Calculated properties

Compound & Space group & Case & Theory & Remark & Result \\
\hline
interstitial O near the SiO2/Si0.5Ge0.5(001) interface, with Si0.5Ge0.5 strained to match Si & - & 0.9 Å into the Si0.5Ge0.5 from interface 2, bonded to 2 Si at charge 0, bonded to 2 Si at charge -2 & TASK & one site in one model; one charge is only metastable; the defect moves or rebonds away from this site; its depth differs with its charge; the same calculation in HSE06 missed its lab check & E(0/-2) − EV, with EV of Si0.5Ge0.5 2.19 eV \\
a Si dangling bond (backed by one Ge, one O and one Si) near the interface of HfO2/SiO2 on Si0.5Ge0.5(001) strained to Si & - & 0.7 Å into the Si0.5Ge0.5 from interface 1, the upper (001) face of Si0.5Ge0.5 against SiO2, total charge 0, reaction: Si• + HF → Si-F + H & LC-ωPBE & one path at one site in one model; an end point may not be fully relaxed; not checked against measurements & ΔE of reaction, isolated reactants to isolated products -0.22 eV \\
bixbyite In2O3 & Ia-3 & B on In's site, C2-symmetric In site, charge +3, 1 unpaired electron, B relaxed off the site, no free-carrier scattering & HSE06 (partly with r²SCAN force constants) + T-matrix and Boltzmann transport & the same calculation in r2SCAN missed its lab check on dopants that give free carriers; the defect's scattering is probably a little low; leaves out scattering by the defect's spin or reorientation & threshold defect concentration (10% decrease in lattice thermal conductivity κ_lat, 300 K) 2.3e+19 cm⁻³; threshold defect concentration (50% decrease in lattice thermal conductivity κ_lat, 300 K) 4.4e+20 cm⁻³ \\
diamond cubic elemental silicon & - & indium at a substitutional site neighboring indium at a substitutional site, in its lowest form at each charge & HSE06 & - & relaxation volume in charge state -1 with the Fermi level at the valence band maximum 22.5 Å3; relaxation volume in charge state -1 with the Fermi level at the conduction band minimum 25.4 Å3; dΔE_f/dε for (001) in-plane biaxial strain (positive in tension), q = -1, εF = 0 at the VBM -173 meV/%; strain derivative of the defect formation energy for uniaxial stress along [110] (tensile strain positive), charge state -1, EF at the VBM, minimum over defect orientations -114 meV/%; max ∂E_form/∂ε for [110] uniaxial stress, tension positive, maximum taken over orientations, charge state q = -1, εF = VBM -49 meV/% \\